DFT results

At the RPBE level, Cl diffusion in bulk fcc Ag (remark: the same calculation in r2SCAN missed its lab check) shows a vacancy-mediated migration barrier of substitutional Cl on Ag sites, as an Cl–vacancy pair of 0.65 eV and a migration barrier of the Cl interstitial or interstitialcy of 0.20 eV.